formula  symmetry  system  functional  result
CaSi(BO3)2  R-3  (10-14) surface  DFT (r2SCAN)  surface energy 0.8 J/m2
ScNb3O6  R-3  -  hybrid DFT (HSE06)  largest atomic moment 0.15 μB; magnetisation 0.00 T
VMn₂Co₃Ge₃  No. 46  (1 2 1)-oriented surface  DFT (r2SCAN)  surface energy 1.9 J/m2
HfTaO₃N  No. 38  -  DFT (r2SCAN)  volume 12 Å³/atom